GGA-PBEsol run on Y-doped polar orthorhombic ZrO2 (Pca2₁) with Y on 6.25% of cation sites and charge-compensating vacancies on 1.56% of O sites, film orientation (001), -1% biaxial strain, Zr30Y2O63 simulation cell, one quasi-random structure (remark: not checked against measurements) finished: lattice constant a = 5.213 Å, lattice constant b = 5.015 Å, lattice constant c = 5.134 Å
GGA-PBEsol run on zinc blende ZnO with Li on 8.33% of the cation sites and Ga on 8.33% of the cation sites, stress-free, one quasi-random Zn40Li4Ga4O48 cell (remark: not checked against measurements) finished: lattice constant a = 4.530 Å
r²SCAN+rVV10 run on layered hexagonal Al0.83Sc0.17N doped with 16.7 cat% Ga, held flat, no applied stress, one SQS realization with cell contents Al32Sc8Ga8N48 finished: lattice constant a = 3.364 Å, lattice constant c = 4.287 Å
r²SCAN+rVV10 run on rocksalt-structured Al0.75Sc0.25N with substitutional In at a cation fraction of 12.5%, no applied stress, one SQS realization with cell contents Al30Sc12In6N48 (remark: not checked against measurements) finished: lattice constant a = 4.257 Å
LDA run on wurtzite GaN with 33.3% Sc on the cation sublattice, film orientation (0001), +1% biaxial strain, Ga32Sc16N48 simulation cell, one quasi-random structure (remark: not checked against measurements) finished: lattice constant a = 3.302 Å, lattice constant c = 5.081 Å
r²SCAN run on layered hexagonal (held flat) AlN with Mg on 4.17% of the cation sites and Zr on 4.17% of the cation sites, stress-free, one quasi-random Al44Mg2Zr2N48 cell (remark: not checked against measurements) finished: lattice constant a = 3.325 Å, lattice constant c = 4.184 Å
r²SCAN+rVV10 run on polar orthorhombic (Pca21) HfO2 with Ti on 12.5% of the cation sites, (001) film at 0% biaxial strain, one quasi-random Hf28Ti4O64 cell (remark: not checked against measurements) finished: lattice constant a = 5.212 Å, lattice constant b = 4.978 Å, lattice constant c = 5.017 Å
GGA-PBEsol run on w-Al0.75Sc0.25N with 6.25% O on the anion sublattice and 2.08% compensating vacancies on the cation sublattice, film orientation (0001), +1% biaxial strain, Al35Sc12N45O3 simulation cell, one quasi-random structure (remark: not checked against measurements) finished: lattice constant a = 3.260 Å, lattice constant c = 4.940 Å
GGA-PBEsol run on layered hexagonal GaN doped with 16.7 cat% B, held flat, film constrained in plane to the (0001) net of the wurtzite phase, equibiaxial strain -2%, alloy modeled by one Ga40B8N48 SQS (remark: not checked against measurements) finished: lattice constant a = 3.012 Å, lattice constant c = 5.795 Å
GGA-PBEsol run on wurtzite Al0.75Sc0.25N with 8.33% Y on the cation sublattice, film orientation (0001), +3% biaxial strain, Al32Sc12Y4N48 simulation cell, one quasi-random structure (remark: not checked against measurements) finished: lattice constant a = 3.388 Å, lattice constant c = 4.800 Å
r²SCAN run on layered hexagonal (held flat) GaN with Mg on 8.33% of the cation sites and Zr on 8.33% of the cation sites, stress-free, one quasi-random Ga40Mg4Zr4N48 cell (remark: not checked against measurements) finished: lattice constant a = 3.364 Å, lattice constant c = 4.700 Å
GGA-PBEsol run on Ruddlesden-Popper Ca2HfO4, (001) film at -2% biaxial strain, space group Pbca, the ideal Ruddlesden-Popper cell's axes a ≤ b (remark: not checked against measurements) finished: lattice constant a = 3.938 Å, lattice constant b = 3.938 Å, lattice constant c = 12.024 Å, volume per formula unit = 93.24 Å³, mean bond angle at the anions that join octahedra = 145.7 degrees
GGA-PBEsol run on perovskite-phase CaZrO3, film orientation (001), biaxial strain 0%, space group Pnma (No. 62), pseudocubic frame with a ≤ b (remark: not checked against measurements) finished: lattice constant a = 3.991 Å, lattice constant b = 3.991 Å, lattice constant c = 3.994 Å, volume per formula unit = 63.58 Å³, mean bond angle at the anions that join octahedra = 144.9 degrees, largest deviation of a cell angle from 90° = 2.0 degrees
r²SCAN+rVV10 run on RP-phase Sr5Ti4O13, (001) film clamped to the lattice of SrRuO3, space group Ccc2, the ideal Ruddlesden-Popper cell's axes a ≤ b (remark: not checked against measurements; its symmetry isn't settled) finished: lattice constant a = 3.910 Å, lattice constant b = 3.910 Å, lattice constant c = 35.780 Å, volume per formula unit = 273.46 Å³, mean bond angle at the anions that join octahedra = 177.7 degrees
r²SCAN run on C15 Al2Ca (space group Fd-3m) finished: lattice constant a = 7.9829 Å [measured: a = 8.02 Å (C15 Laves)]
LDA run on w-AlN:B with B at 16.7% of cation sites, located in every other (0001) cation plane, no external stress, supercell composition Al40B8N48 (remark: not checked against measurements) finished: lattice constant a = 3.023 Å, lattice constant c = 4.803 Å